| compound | case | functional | remark | nuclear quadrupole interaction constant C_Q(¹¹⁵In) [MHz] |
|---|---|---|---|---|
| a-InGaZnO4 (cooling rate 3 K/ps) | In atom (bonded to 5 O; 3.37 Å from the defect) at an O vacancy (charge +2; the missing O was bonded to 1 In, 1 Ga and 1 Zn; nearest metals Ga at 2.2 Å, In at 2.3 Å, Zn at 2.3 Å, Zn at 2.7 Å and Zn at 3.2 Å) | HSE06 on r2SCAN geometries | such values missed their lab check, which had only other elements; a learned potential made the glass | -200 |